Computed values

* Al3 Ga2 Zn3 (No. 71): DFT (r2SCAN) real dielectric function ε1(633 nm) -45, absorptive part ε2 of the complex permittivity for 633 nm light 37
* KBaSbS4 (P21/m): r²SCAN with spin–orbit coupling VB spin splitting 0.00 meV, spin-splitting parameter α of the valence band 0.00 eV Å, CB spin splitting 0.00 meV, conduction-band spin-splitting coefficient α 0.00 eV Å
* Ag1 Pd2 Te4 (No. 227): r²SCAN+rVV10 ħω_p (intraband, unscreened) 2.87 eV, lowest plasmon energy 8.07 eV, Q_LSP (−ε′/ε″) at 633 nm 0.11, opaque-surface solar absorptance α_sol 43 %, visible light transmission (VLT) through a 10 nm film 30 %, mean interband ε″ (800–2500 nm) 32
* Cl6 In1 Rb2 Tl3 (No. 12): r²SCAN+rVV10 shifted to the HSE06 gap n∞ 1.93, electronic contribution to the dielectric constant 3.72, real refractive index (589 nm) 2.01, birefringence Δn at long wavelengths 0.002, birefringence Δn at 589 nm 0.006, Vd 15
* Bi1 F1 O1 (No. 166): DFT (r2SCAN) electron density-of-states effective mass 2.0 m0, effective conduction band density of states (300 K) 6.9e+19 per cm³, energy offset of the second conduction band from the first 1.30 eV, hole effective mass mh* 2.1 m0, hole DOS effective mass 4.8 m0, NV (300 K) 2.7e+20 per cm³
* Cs3Sm3ZrS8 (R-3m): r²SCAN+rVV10 number of electrons in occupied 5p states per Cs atom 6.0, occupied Cs 5p band center relative to the valence band maximum -7.80 eV, number of electrons in occupied 5d states per Sm atom 1.8, number of electrons in occupied 4d states per Zr atom 2.5, number of electrons in occupied 3p states per S atom 4.9, occupied S 3p band center relative to the valence band maximum -1.47 eV
* Y3Ru2Ga (P4/mmm): DFT (r2SCAN) number of electrons in occupied 4p states per Ga atom 2.2, barycentre of the filled part of the Ga 4p band referenced to the Fermi energy -1.86 eV
* Cs1 Eu2 K1 Sb2 (No. 99): hybrid DFT (HSE06) calculated min. direct gap 1.29 eV
* Mg6 Ni1 O8 (No. 225): GW (G0W0 from r²SCAN) calculated min. direct gap 4.13 eV, Z factor at the valence band edge 0.72, quasiparticle residue at the bottom of the conduction band 0.74
* La2Ni5Cu12 (R-3m): DFT (r2SCAN) average volume of lanthanum atoms by Bader partitioning 19.9 Å³, average volume of nickel atoms by Bader partitioning 12.1 Å³, average volume of copper atoms by Bader partitioning 13.1 Å³
* Ru2Ge3 (Pbcn): DFT (r2SCAN) C44 117 GPa, C55 99.7 GPa, C66 119 GPa
* Al1 Cs2 Ga1 Se4 (No. 5): r²SCAN+rVV10 hole effective mass at 7° from the normal to the ab plane 1.2 m0, hole effective mass mh* at 7° from [100] 1.3 m0, effective mass of holes in the b direction 22 m0
* C₁₁H₉N₅S (No. 2): r²SCAN+rVV10 shifted to the HSE06 gap n∞ 1.91, electronic contribution to the dielectric constant 3.64, real refractive index (589 nm) 2.05, birefringence Δn at long wavelengths 0.668, birefringence Δn at 589 nm 0.884, E_onset (direct absorption, α = 1/μm) 2.54 eV
* Ba1 O6 Ta2 (No. 55): r²SCAN with spin–orbit coupling bandgap (r2SCAN, SOC included) 3.45 eV [measured: Ba1 O6 Ta2 (orthorhombic): band gap = 4.1 eV]
* tetragonal double perovskite Cs₂AgAuCl₆: r²SCAN+rVV10 energy spacing of the two uppermost valence bands 1.11 eV
* Ca2 H8 Th1 (No. 71): DFT (r2SCAN) H–H nearest-neighbor distance 2.21 angstrom, nearest-neighbour Ca–H distance 2.28 angstrom, nearest-neighbour Th–H distance 2.30 angstrom